First-principles data

r2SCAN predicts that a two-dimensional (2D) nanosheet of monoclinic W2ReS4Se2 (space group Cm, #8) (1 monolayer) (remark: doubtful: it includes the strain energy of another functional's geometry) has a formation energy of -0.61 eV/atom.
r2SCAN gives tetragonal BaAuZnGa2 (space group I-4m2, #119) a formation energy of -0.49 eV/atom.
MACE-MPA-0 (machine-learned potential) gives monoclinic Rb2KAg3C6 (space group C2/m, #12) a formation energy of 0.27 eV/atom.
r2SCAN gives cubic Hf6Zr2N (space group Fm-3m, #225) a formation energy of -0.39 eV/atom.